| compound | case | theory | remark | enthalpy of mixing from the two-dimensional end members TaWS₄ and TaWTe₄ of the same structure type [meV per atom] |
|---|---|---|---|---|
| TaWTe₃S | two-dimensional crystal | LDA | doubtful: it includes the strain energy of another functional's geometry | 23.35 |